Calculated properties

Compound, Symmetry, System, Theory, Result
ordered InSe0.5S0.5, "R3m, rhombohedral", "2D slab, 3 ML", PBE+D3(BJ), mean distance to the nearest neighbour 2.593 Å; height between the outermost atoms 21.61 Å; mean spacing of the layers 8.169 Å
AlGaP2, P3m1, "(11-20) surface, 3.9 Å film", DFT (PBE), mean distance to the nearest neighbour 2.306 Å; distance between the film's outermost nuclei 2.302 Å; shortest distance between two atoms 2.303 Å
ZnNaSb(1 0 0) surface, "P4/nmm, tetragonal", 4.5 Å thick layer, DFT (PBE), mean distance to the nearest neighbour 2.795 Å; distance between the film's outermost nuclei 2.329 Å; shortest distance between two atoms 2.666 Å
B3 AlAs(1 1 0) surface, -, 4.1 Å thick layer, DFT (PBE), mean distance to the nearest neighbour 2.416 Å; distance between the film's outermost nuclei 2.488 Å; shortest distance between two atoms 2.416 Å
ZrNiGe2, Pmn21, "(100) surface, 3.9 Å film", DFT (PBEsol), mean distance to the nearest neighbour 2.465 Å; distance between the film's outermost nuclei 2.567 Å; shortest distance between two atoms 2.409 Å
CaF2-type CoSi2(1 1 1) surface, -, 12.3 Å thick layer, r2SCAN meta-GGA, mean distance to the nearest neighbour 2.281 Å; distance between the film's outermost nuclei 10.44 Å; shortest distance between two atoms 2.264 Å
NiFe, R-3m, "(10-10) surface, 3.6 Å film", DFT (PBE), mean distance to the nearest neighbour 2.414 Å; distance between the film's outermost nuclei 2.719 Å; shortest distance between two atoms 2.398 Å
AuPd, -, "(110)-oriented slab, ~10 Å thick ({100} of the parent cubic lattice), outermost Au replaced by Pt", DFT (PBEsol), mean distance to the nearest neighbour 2.748 Å; height between the outermost atoms 7.912 Å; distance from a replaced site to the nearest atom of the rest of the film 2.709 Å
Mn2P(10-10) surface, "P-62m, hexagonal", 15.6 Å thick layer, DFT (PBEsol), mean distance to the nearest neighbour 2.285 Å; distance between the film's outermost nuclei 14.17 Å; shortest distance between two atoms 2.219 Å
PtIrGe2(1 0 0) surface, "Pmn21, orthorhombic", 7.3 Å thick layer, DFT-LDA, mean distance to the nearest neighbour 2.426 Å; distance between the film's outermost nuclei 5.717 Å; shortest distance between two atoms 2.401 Å
TiCuGe(1 0 0) surface, "Cmcm, orthorhombic", 7.5 Å thick layer, DFT (PBE), mean distance to the nearest neighbour 2.505 Å; distance between the film's outermost nuclei 5.996 Å; shortest distance between two atoms 2.407 Å
PbF2(0 0 1) surface, "P41212, tetragonal", 12.1 Å thick layer, r2SCAN meta-GGA, mean distance to the nearest neighbour 2.288 Å; distance between the film's outermost nuclei 10.66 Å; shortest distance between two atoms 2.257 Å